DFT results

r2SCAN+rVV10 gives a normal Ge-O bond in the near-interface region of the Al<sub>2</sub>O<sub>3</sub>/Ge(001) stack (0.1 Å into the amorphous Al2O3 from interface 1, the upper (001) face of Ge against Al2O3, total charge 0, reaction: Ge-O + H2 → Ge-H + H-O) (remark: one path at one site in one model; not checked against measurements) an E<sub>TS</sub> − E<sub>IS</sub> of 0.78 eV, a reverse reaction barrier of 0.56 eV and a ΔE = E<sub>final</sub> − E<sub>initial</sub> of 0.22 eV.

RPBE predicts that a Si dangling bond (backed by two Si and one Ge, a model of the Pb1 centre) near the interface of SiO<sub>2</sub> on strained Si<sub>0.75</sub>Ge<sub>0.25</sub>(001), lattice-matched in-plane to Si (1.0 Å into the Si0.75Ge0.25 from interface 1, total charge 0, reaction: Si-F → bare Si + F in a nearby bond) (remark: one path at one site in one model; the bonds that change differ from those named; not checked against measurements) has an E<sub>TS</sub> − E<sub>IS</sub> of 2.00 eV, a reverse reaction barrier of 0.31 eV and a ΔE = E<sub>final</sub> − E<sub>initial</sub> of 1.70 eV.

r2SCAN meta-GGA predicts that a vacant O site near the interface of SiO<sub>2</sub> on both polar faces of GaN (6.1 Å into the amorphous SiO2 from interface 1, the Ga face, (0001), of GaN against SiO2, total charge +1, reaction: Si-H-Si → Si-Si + H on a nearby anion) (remark: one path at one site in one model; more than one step, with one saddle converged; not checked against measurements) has an E<sub>TS</sub> − E<sub>IS</sub> of 1.98 eV.

HSE06 hybrid DFT predicts that V_O near the interfaces of SiO<sub>2</sub> on the two polar faces of 4H-SiC (3.5 Å into the amorphous SiO2 from interface 1, the Si face, (0001), of 4H-SiC against SiO2, total charge 0, reaction: Si-Si + a free H atom → Si• + H-Si, or a bridge of H) (remark: one path at one site in one model; the start is hardly a minimum; the reactants have a lower arrangement; not checked against measurements) has an E<sub>TS</sub> − E<sub>IS</sub> of 0.02 eV.

r2SCAN+rVV10 predicts that a Si dangling bond (backed by three O) near the interface of SiO2 on Si0.5Ge0.5(001) strained to Si (3.6 Å into the amorphous SiO2 from interface 2, total charge 0, reaction: Si-F + H2O → Si-OH + HF) (remark: one path at one site in one model; not checked against measurements) has an E<sub>TS</sub> − E<sub>IS</sub> of 1.25 eV.